interstitial H near the interface of amorphous Al2O3 on amorphous InGa3Zn2O8 (0.6 Å into the amorphous Al2O3 from interface 1, bonded to 1 O at charge +1, bonded to 2 O at charge -1) was studied in r2SCAN (remark: one site in one model; a metastable level in HSE06; the H stays a proton, with its electrons on the stack's own atoms; the same calculation in HSE06 missed its lab check), where its (0/-1) charge transition level above the VBM of amorphous InGa3Zn2O8 equals 0.87 eV. Within TASK, Mg_Ga + H near the interface of amorphous HfO2 on amorphous InGa3Zn2O8 (2.9 Å from interface 1 on the amorphous InGa3Zn2O8 side) (remark: one site in one model; the same calculation in HSE06 missed its lab check) is found to have a (+2/0) charge transition level above the VBM of amorphous InGa3Zn2O8 of 0.24 eV.